{"formula": "La2ZrO2", "sg": "I4/mmm", "xc": "PBEsol", "incompressibility [GPa]": 43}
{"formula": "Cu3Ni5", "sg": "R-3m", "xc": "SevenNet-0 (machine-learned potential)", "C44 [GPa]": 52.53, "Voigt-Reuss-Hill Poisson ratio ν_VRH": 0.345, "longitudinal acoustic velocity (polycrystalline average) [km/s]": 5.416, "polycrystalline transverse sound velocity [km/s]": 2.632, "θD from the mean sound velocity [K]": 395.2}